Simulation summary

Crystal  Symmetry  Method  Remark  Result
Ni4Cu7Ga  No. 173  DFT-r2SCAN  the magnetic order is undecided  maximum local magnetic moment 0.40 μ_B; μ_0M_s 0.09 T; absolute spin polarisation at the Fermi level 24 %; E(lowest non-FM order) − E(FM) -1 meV per magnetic atom
RbCa3FeNb3O13  No. 4  DFT-r2SCAN  -  maximum local magnetic moment 3.02 μ_B; μ_0M_s 0.00 T; E(lowest non-FM order) − E(FM) -13.4 meV per magnetic atom
Ba2FeO4  No. 139  DFT-r2SCAN  the magnetic order is undecided  maximum local magnetic moment 3.15 μ_B; μ_0M_s 0.43 T; absolute spin polarisation at the Fermi level 33 %; E(lowest non-FM order) − E(FM) 1 meV per magnetic atom
Zr2Co3Sn2  R3m  DFT-r2SCAN  -  maximum local magnetic moment 1.46 μ_B; μ_0M_s 0.00 T; absolute spin polarisation at the Fermi level 0.00 %